monoclinic HfO<sub>2</sub>(001) film with TaN(001) top and bottom electrodes, N atom (bonded to 4 Ta at 2.18 to 2.32 Å and 1 Hf at 2.27 Å; in the electrode's outer plane) in a stack by LAK ΔSCF on r2SCAN geometries (remark: atoms' shifts narrowly missed their lab check; one small model of the interface; the stack has a lower, rebuilt form) => E<sub>B</sub>(N 1s) relative to E<sub>F</sub>, calibrated to one measured peak 397.32 eV, XPS binding-energy shift of N 1s referenced to the average line in the electrode's interior -0.32 eV
amorphous SiO2 with 4.1 OH per nm², N atom (in C8H26N4Zr; bonded to 2 C and Zr; one of 2 alike) of reacted Zr(NMe2)4 (turned into C8H26N4Zr (with H2 from the slab, on O)), coverage 0.69 per nm² by HSE06 ΔSCF on r2SCAN+rVV10 geometries (remark: its lab check passed, but had no case like this; one small patch, and a learned potential made the glass; the surface is metastable, as it has a lower form; other products may be lower) => N 1s core ionization energy (relative to the vacuum level of the surface with no adsorbate, calibrated using one experimental peak) 403.37 eV
bare, unpassivated (110) RuAl, N atom (in C8H24N4Ta; bonded to 2 C and Ta, and to Ru of the surface; one of 2 alike) of reacted Ta(NMe2)5 (split into C8H24N4Ta (on Al and Ru), C2H5N (on Al and Ru) and H (on Ru)), 1.00 nm⁻² coverage by PBEsol ΔSCF on r2SCAN+rVV10 geometries (remark: its lab check passed, but had no case like this; other products may be lower) => E<sub>B</sub>(N 1s) (E<sub>F</sub> = 0, calibrated to one experimental line) 398.70 eV
β-Si3N4(0001) with 6.0 NH2 and 6.0 NH per nm², N atom (in C6H18HfN3; bonded to 2 C and Hf; accepting an H bond from N; one of 3 alike) of the adsorbed product of the step N-H* + HfCp(NMe2)3 → N-Hf(NMe2)3* + CpH, coverage 0.67 per nm² by HSE06 ΔSCF on r2SCAN+rVV10 geometries (remark: its lab check passed, but had no case like this; the product may have lower forms) => N 1s core ionization energy (relative to the vacuum level of the surface with no adsorbate, calibrated using one experimental peak) 401.37 eV, XPS chemical shift of N 1s from the substrate component 0.93 eV
bare amorphous InGaZnO4, N atom (bonded to 2 C and Hf) of intact adsorbed Hf(NMe2)4, coverage 0.86 per nm² by r2SCAN ΔSCF on r2SCAN+rVV10 geometries (remark: its lab check passed, but had no case like this; one small patch, and a learned potential made the glass; partly dissociated, with a bond stretched by over 18%) => N 1s core ionization energy (relative to the vacuum level of the surface with no adsorbate, calibrated using one experimental peak) 403.63 eV
hydroxylated (-111) surface of monoclinic HfO<sub>2</sub> with 2.3 terminal and 2.3 bridging OH groups per nm², N atom (in C4H13HfN2; bonded to 2 C and Hf) of the adsorbed product of the step O-Hf(NMe2)3* → O-HfH(NMe2)2* + MeN=CH2 (earlier: Hf(NMe2)4 binds at O-H and loses NMe2 as HNMe2), 0.76 nm⁻² coverage by PBEsol ΔSCF on r2SCAN+rVV10 geometries (remark: its lab check passed, but had no case like this; the product may have lower forms) => N 1s core ionization energy (relative to the vacuum level of the surface with no adsorbate, calibrated using one experimental peak) 402.85 eV
uncovered (0001) face of ruthenium, N atom (in C2H6N; bonded to 2 C, and to 2 Ru of the surface) of reacted Sn(NMe2)4 (split into C6H18N3Sn (on Ru) and C2H6N (on Ru)), 0.99 nm⁻² coverage by PBEsol ΔSCF on r2SCAN+rVV10 geometries (remark: its lab check passed, but had no case like this; other products may be lower) => E<sub>B</sub>(N 1s) (E<sub>F</sub> = 0, calibrated to one experimental line) 398.66 eV
amorphous Al2O3 with 7.2 OH per nm², N atom (bonded to 2 C and Si; accepting an H bond from O) of intact adsorbed SiMe2(NMe2)2, coverage 0.90 per nm² by HSE06 ΔSCF on r2SCAN+rVV10 geometries (remark: its lab check passed, but had no case like this; one small patch, and a learned potential made the glass; the surface is metastable, as it has a lower form) => N 1s core ionization energy (relative to the vacuum level of the surface with no adsorbate, calibrated using one experimental peak) 404.66 eV
Mo(110), with half a layer of O in threefold hollows (2×1), N atom (bonded to 4 Mo of the surface) of adsorbed atomic N, coverage 0.89 per nm² by PBEsol ΔSCF on r2SCAN+rVV10 geometries => E<sub>B</sub>(N 1s) (E<sub>F</sub> = 0, calibrated to one experimental line) 397.23 eV
bare, unpassivated (100) TiN, surface N atom (bonded to 5 Ti, and to Co of the adsorbate; 0.1 Å below the adsorbate-free surface's top heavy atom) beside intact adsorbed CoCp(CO)2, 0.86 nm⁻² coverage by r2SCAN ΔSCF on r2SCAN+rVV10 geometries (remark: its lab check passed, but had no case like this; partly dissociated, with a bond stretched by over 18%) => E<sub>B</sub>(N 1s) (E<sub>F</sub> = 0, calibrated to one experimental line) 397.33 eV, XPS chemical shift of N 1s from the substrate component 0.11 eV, initial-state contribution to the N 1s core-level shift relative to the substrate peak 0.14 eV, final-state component of the N 1s CLS (referenced to the substrate line) -0.03 eV
bare, unpassivated (110) NiAl, N atom (bonded to 2 C and Sn, and to Al of the surface; N-C 1.47 Å, N-Sn 2.24 Å, N-surface Al 2.08 Å) of intact adsorbed Sn(NMe2)4, 1.08 nm⁻² coverage by PBEsol ΔSCF on r2SCAN+rVV10 geometries (remark: its lab check passed, but had no case like this; partly dissociated, with a bond stretched by over 18%) => E<sub>B</sub>(N 1s) (E<sub>F</sub> = 0, calibrated to one experimental line) 398.81 eV
uncovered (0001) face of cobalt, N atom (in N2; bonded to N, and to Co of the surface) of reacted N2O (split into N2 (on Co) and O (on Co)), 1.19 nm⁻² coverage by r2SCAN ΔSCF on r2SCAN+rVV10 geometries (remark: other products may be lower) => E<sub>B</sub>(N 1s) (E<sub>F</sub> = 0, calibrated to one experimental line) 400.11 eV
Si(100)-(2×1):H with H–Si–Si–H dimers, N atom (in C6H19AlN3; bonded to H, 2 C and Al) of reacted Al(NMe2)3 (turned into C6H19AlN3 (with H from the slab, on Si)), 0.85 nm⁻² coverage by HSE06 ΔSCF on r2SCAN+rVV10 geometries (remark: its lab check passed, but had no case like this; other products may be lower) => N 1s core ionization energy (relative to the vacuum level of the surface with no adsorbate, calibrated using one experimental peak) 405.58 eV
bare Rh(111), N atom (bonded to 3 F, and to Rh of the surface) of intact adsorbed NF3, coverage 1.01 per nm² by r2SCAN ΔSCF on r2SCAN+rVV10 geometries (remark: its lab check passed, but had no case like this; at best metastable, as a reacted form is lower) => E<sub>B</sub>(N 1s) (E<sub>F</sub> = 0, calibrated to one experimental line) 404.71 eV
TiN(001)/a-HfO<sub>2</sub>/TiN(001) MIM structure, N atom (bonded to 6 Ti at 2.09 to 2.15 Å; 3.0 Å from the defect's centre; 2.1 Å into the electrode from the electrode's outer plane) at an N vacancy (4.2 Å into the electrode from the electrode's outer plane) in a stack by r2SCAN ΔSCF (remark: atoms' shifts narrowly missed their lab check; one small model of the interface; the stack has a lower, rebuilt form) => E<sub>B</sub>(N 1s) relative to E<sub>F</sub>, calibrated to one measured peak 397.29 eV, N 1s CLS vs. the average BE in the defect-free electrode interior 0.17 eV
bare, unpassivated (10-10) AlN, surface N atom (bonded to 4 Al; 0.1 Å below the adsorbate-free surface's top heavy atom) beside the adsorbed product of the step MoO2Cl2 → MoO2Cl* + Cl*, 1.08 nm⁻² coverage by HSE06 ΔSCF on r2SCAN+rVV10 geometries (remark: its lab check passed, but had no case like this; the product may have lower forms) => N 1s core ionization energy (relative to the vacuum level of the surface with no adsorbate, calibrated using one experimental peak) 400.94 eV, XPS chemical shift of N 1s from the substrate component -0.18 eV
uncovered (110) face of tungsten, N atom (in C8H22MoN4; bonded to 2 C and Mo, and to W of the surface; N-C 1.45 to 1.47 Å, N-Mo 2.20 Å, N-surface W 2.12 Å) of reacted Mo(NMe2)4 (split into C8H22MoN4 (on W) and 2 × H (on W)), 0.88 nm⁻² coverage by r2SCAN ΔSCF on r2SCAN+rVV10 geometries (remark: its lab check passed, but had no case like this; other products may be lower) => E<sub>B</sub>(N 1s) (E<sub>F</sub> = 0, calibrated to one experimental line) 398.63 eV
gaseous N,N'-dimethylacetamidine (HMe-amd), N atom (bonded to H and 2 C), free molecule by PBEsol ΔSCF on r2SCAN+rVV10 geometries => N 1s XPS binding energy on the vacuum scale with single-line experimental calibration 405.21 eV, ΔBE(N 1s) vs. gas-phase NH<sub>3</sub> (reference N bonded to 3 H) -0.31 eV
clean, distorted cubic TaN(100) surface, N atom (bonded to 2 H, and to 2 Ta of the surface) of intact adsorbed NH2, 0.65 nm⁻² coverage by r2SCAN ΔSCF on r2SCAN+rVV10 geometries (remark: its lab check passed, but had no case like this; the thin slab distorts; the surface is metastable, as it has a lower form; the slab is probably too thin, so it may be 0.4 eV off) => E<sub>B</sub>(N 1s) (E<sub>F</sub> = 0, calibrated to one experimental line) 398.60 eV, XPS chemical shift of N 1s from the substrate component 0.18 eV, initial-state contribution to the N 1s core-level shift relative to the substrate peak -1.16 eV, final-state component of the N 1s CLS (referenced to the substrate line) 1.34 eV